Computed values

| compound | method | remark | energy of mixing from Cu2ZnSnS4 and Ag2ZnSnS4 in the I-42m structure [meV/atom] |
|---|---|---|---|
| kesterite CuAgZnSnS$_{4}$ | DFT-LDA | doubtful: it includes the strain energy of another functional's geometry | 0.374 |